Task: estimate the r2SCAN molecular dynamics result for a primary O recoil in Mg1 O1 (Fm-3m) (bonded to 6 Mg, 184-atom cell at 0 K, kicked along [-0.38 0.53 1], 33° from pointing at a bonded neighbour, on a line that passes 1.1 Å from the Mg atom 1.8 Å ahead, one trajectory after a recoil of 35.7 eV).
Answer: number of vacant Mg sites left 0.00, number of vacant O sites left 1, number of atoms left out of place (interstitial, shifted or on another element's site) 2, number of atoms that took a like atom's site 1 and final distance of the struck atom from its site 2.9 Å

Q: What does optB88-vdW//r2SCAN+rVV10 give for the reaction Si-H* + MoO2Cl2 → Si-Cl* + MoHO2Cl on H/Si(110) (1 H on each first-layer Si) (1.25 nm² cell) (remark: r2SCAN+rVV10 missed its lab check on barriers)?
A: The activation barrier (from the adsorbed state) is 1.32 eV and the transition-state energy (relative to the separated reactants) is 0.87 eV.

Q: What does harmonic transition-state theory on rev-vdW-DF2 give for CH2CNHCH(a) → CH2CNHC(a) + H(a) on CoSi(100)-Co/Si (remark: this method missed its lab check on barriers)?
A: The log10 of the forward rate constant in s⁻¹ (200 °C) is 5.2, the log10 of the forward rate constant in s⁻¹ (300 °C) is 6.5, the log10 of the forward rate constant in s⁻¹ (400 °C) is 7.5 and the log10 of the backward rate constant in s⁻¹ (300 °C, per site at unit coverages) is 11.0.

Q: What does r2SCAN-D4//ωB97X-D3(BJ) give for the gas-phase dissociative ionization e⁻ + Sb(OEt)2 → Sb(OEt)⁺ + OEt + 2 e⁻ (remark: not checked against measurements; a structure keeps a stray imaginary mode)?
A: The thermochemical threshold energy at 0 K is 10.27 eV.

Q: What does r2SCAN on HSE06 geometries give for a phosphorus atom occupying a nitrogen lattice site (P_N) in beta-Si3N4 (P6_3/m) (charge +1, spin 1/2, on the N site with 3 Si at a mean 1.73 Å, about C3h symmetry, nucleus: Si with 4 N at 1.72 to 1.73 Å, 4.38 Å from the atom with the most spin, mean of 6 alike) (remark: this charge is never the stable one; the isotropic part lacks core polarization)?
A: The isotropic ²⁹Si hyperfine coupling a is -0.70 MHz and the axial ²⁹Si hyperfine coupling b (A∥ = a + 2b) is -0.24 MHz.

Q: What does r2SCAN + T-matrix give for a gallium atom occupying a carbon lattice site (Ga_C) in 3C-SiC (charge +2, 3 unpaired electrons) (remark: not checked against measurements; the defect's scattering is probably a little low; a weak resonance can come from the cell's size; leaves out scattering by the defect's spin or reorientation)?
A: The resonant phonon-scattering frequency is 4.2 THz.

Q: What does harmonic transition-state theory on rev-vdW-DF2 give for the reaction Rh(CH2CHCH2)* → Rh(CH2CCH2)* + H* on Si-terminated MnP-type RhSi(011) (axes b < a < c) (remark: this method missed its lab check on barriers; the barrier may be too low, as DFT didn't follow the whole path)?
A: The log10 of the forward rate constant in s⁻¹ (200 °C) is -0.6, the log10 of the forward rate constant in s⁻¹ (300 °C) is 2.0, the log10 of the forward rate constant in s⁻¹ (400 °C) is 3.8 and the log10 of the backward rate constant in s⁻¹ (300 °C, per site at unit coverages) is 7.9.

Task: estimate the rev-vdW-DF2 on r2SCAN+rVV10 geometries result for the reaction Al-O + H2O → Al-OH + H-O of one molecule with one Al-O bond in amorphous Al3O3N (at one 1.84 Å bond picked as typical, with the attacked Al bonded to 3 O and 1 N, and the leaving O to 3 Al at angles of 112° and 141° to the bond) (remark: the same calculation in r2SCAN+rVV10 missed its lab check on reaction energies; a learned potential made the glass; other bonds change too; the search is unsure in glasses with a metal; the molecule falls apart with no barrier).
Answer: reaction energy (from the free gas and the empty glass, negative if favourable) 1.00 eV

Q: What does rev-vdW-DF2 give for a single W adatom on α-cristobalite SiO2(101) with 4.9 F per nm² (unreacted with the surface) (remark: the same calculation in r2SCAN+rVV10 missed its lab check; rests on an intact structure that is metastable against reacting with the surface)?
A: The binding energy against the free atom (positive if bound) is 0.22 eV.

Task: estimate the rev-vdW-DF2 result for an adlayer of SiH3 on Ni/Si-terminated NiSi(010) (axes b < a < c) (1.16 nm² cell) (remark: not checked against measurements; at best metastable in rev-vdW-DF2).
Answer: mean formation energy per adsorbate (0.9 per nm², against SiH4(g) and H2(g)) -0.88 eV, mean formation energy per adsorbate (2.6 per nm², against SiH4(g) and H2(g)) -0.89 eV, mean formation energy per adsorbate (6.1 per nm², against SiH4(g) and H2(g)) -0.83 eV and mean formation energy per adsorbate (7.8 per nm², against SiH4(g) and H2(g)) -0.56 eV

Q: What does r2SCAN+rVV10//rev-vdW-DF2 give for P adlayer on the Si-terminated t-MoSi2(112) surface (1.24 nm² cell) (remark: not checked against measurements; the surface itself rearranges)?
A: The mean formation energy per adsorbate (7.3 per nm², against PH3(g) and H2(g)) is -0.75 eV.

Q: What does r2SCAN on r2SCAN+rVV10 geometries give for one Xe atom in non-crystalline SiO2 with 1 mol of OH per 6 mol of Si (simulation cell Si36O75H6) (at one cell's lowest site, centred 3.49 Å from the nearest atom of the undisturbed glass, closest contact Xe to O 3.56 Å) (remark: not checked against measurements; the glass is a bond-switching model)?
A: The solution energy (from the free gas, negative if bound) is -0.09 eV.

Q: What does LAK + a Boltzmann-Landauer line model give for a polycrystalline fluorite CoSi2 interconnect line with a 1 nm nonconducting liner (trench twice as deep as wide, 295 K, diffuse walls, grains as long as the conductor is wide) (remark: not checked against measurements; some of the line model's inputs missed their lab checks; the grain boundaries' resistance may not be converged; a grain boundary is taken without spin, though a magnetic state lies lower; the grain boundaries' resistance may depend on the cell)?
A: The resistance per length (8 nm wide trench) is 6890 Ω/μm, the resistance per length (10 nm wide trench) is 3230 Ω/μm, the resistance per length (15 nm wide trench) is 905 Ω/μm, the resistance per length (20 nm wide trench) is 391 Ω/μm, the resistance per length (50 nm wide trench) is 34.9 Ω/μm and the resistance per length (12 nm wide trench) is 1800 Ω/μm.

Q: What does rev-vdW-DF2 give for the band of the Al-O stretch of OH2 bonded to Al (mixed with the motion of the slab's own bonds; 2 modes per cell) on (0001) surface of AlN with three quarters of the outermost aluminum atoms bonded to OH and the remainder to H2O (1.0 nm² cell) (remark: the slab has an unscreened polarization field)?
A: The harmonic wavenumber (intensity-weighted mean) is 584 cm-1.

Q: What does HSE06 on r2SCAN+rVV10 geometries give for h-BN-like GaN with 16.7% Dy substitution on the cation sublattice, layers constrained to be planar (stress-free, one quasi-random Ga40Dy8N48 cell) (remark: not checked against measurements; 4f levels left out)?
A: The highest filled level relative to the wurtzite phase's (aligned at the anions) is 0.71 eV and the lowest empty level relative to the wurtzite phase's (aligned at the anions) is -0.14 eV.

Task: estimate the a collision-limit estimate on ωB97M-V//PBE0-D3(BJ) result for the gas-phase reaction [ZnCl(NH2)]2 → 2 ZnCl(NH2) (remark: not checked against measurements).
Answer: log10 of an upper bound on the high-pressure rate constant in s⁻¹ (200 °C) 1.4, log10 of an upper bound on the high-pressure rate constant in s⁻¹ (300 °C) 4.6 and log10 of an upper bound on the high-pressure rate constant in s⁻¹ (400 °C) 6.8

Q: What does r2SCAN give for an O atom (bonded to 2 In, 1 Ga and 1 Zn; 2.78 Å from the defect) at interstitial H (charge -1; as a hydroxyl; nearest metals Zn at 2.4 Å, Zn at 2.5 Å, Ga at 2.5 Å, Ga at 2.5 Å and In at 2.8 Å) in glassy InGaZnO4 (remark: such values missed their lab check; a learned potential made the glass; metals trap two of the electrons, and in HSE06 such forms are almost never as stable as charge +1; the sign means little, as η is near 1)?
A: The quadrupole coupling C_Q of ¹⁷O is 1.79 MHz and the field-gradient asymmetry η is 0.93.

Task: estimate the PBEsol result for Hf0.5Zr0.5O2 in the monoclinic P21/c structure, Sn content 6.25% of cation sites, uncompensated oxygen-vacancy content 1.56% of oxygen sites (stress-free, one quasi-random Hf15Zr15Sn2O63 cell) (remark: not checked against measurements).
Answer: shortest edge of the pseudocubic cell 5.101 Å, middle edge of the pseudocubic cell 5.200 Å and longest edge of the pseudocubic cell 5.286 Å

Task: estimate the LDA result for wurtzite GaN with Zn on 8.33% of the cation sites and Hf on 8.33% of the cation sites ((0001) film at -2% biaxial strain, one quasi-random Ga40Zn4Hf4N48 cell, single domain) (remark: not checked against measurements).
Answer: piezoelectric constant e33 0.82 C/m², piezoelectric constant e31 -0.68 C/m², piezoelectric constant e15 -0.41 C/m² and piezoelectric constant e31,f of a clamped film -0.94 C/m²

Q: What does RPBE + transition-state theory with r2SCAN vibrations give for Al3 Os2 (I4/mmm) (stoichiometric crystal) (remark: the same calculation in r2SCAN missed its lab check on diffusion in compounds; a lower path may exist; uses lower magnetic states in which it wasn't relaxed)?
A: The Arrhenius activation energy at 300 °C of the net-transport (not tracer) diffusivity of Os (in the basal plane) is 3.87 eV, the log10 of the net-transport (not tracer) diffusivity of Os in cm²/s at 100 °C (in the basal plane) is -55.0, the log10 of the net-transport (not tracer) diffusivity of Os in cm²/s at 300 °C (in the basal plane) is -36.7 and the log10 of the net-transport (not tracer) diffusivity of Os in cm²/s at 400 °C (in the basal plane) is -31.7.

Task: estimate the scalar-relativistic r2SCAN result for a single gas-phase pair of neutral Cl and Ta atoms (lowest electronic state found, classical scattering by the repulsive part of the potential, Ta striking Cl at rest, by laboratory energy) (remark: not checked against measurements).
Answer: nuclear stopping cross section (at 610 eV) 690 eV Å², nuclear stopping cross section (at 1831 eV) 1280 eV Å², nuclear stopping cross section (at 6104 eV) 2260 eV Å² and nuclear stopping cross section (at 18313 eV) 3500 eV Å²

Q: What does ωB97M-V with measured sublimation enthalpies give for the reaction RuOF4(g) + 3 CH3OH(g) → Ru(s) + 2 CF2O(g) + CO2(g) + 6 H2(g) (remark: this method missed its lab check)?
A: The reaction enthalpy at 298 K is -3.14 eV.

Q: What does HSE06 on r2SCAN geometries give for an O atom (bonded to 1 Ga and 2 Zn; 3.43 Å from the defect) at interstitial H (charge -1; as H on metal; nearest metals Ga at 1.6 Å, Ga at 2.2 Å, Ga at 3.0 Å, Zn at 3.1 Å and Zn at 3.3 Å) in amorphous Ga-Zn-O with Ga:Zn = 1:1 (remark: such values missed their lab check; a learned potential made the glass; usually not the lowest form at this charge)?
A: The quadrupole coupling C_Q of ¹⁷O is 5.30 MHz.

Task: estimate the r2SCAN+rVV10 result for wurtzite Al0.75Sc0.25N with Si on 12.5% of the cation sites and compensating vacancies on 4.17% of the cation sites (stress-free, one quasi-random Al28Sc12Si6N48 cell).
Answer: mean Bader charge of Al 2.50 e, mean Bader charge of Si 3.14 e, mean Bader charge of Sc 1.89 e and mean Bader charge of N -2.32 e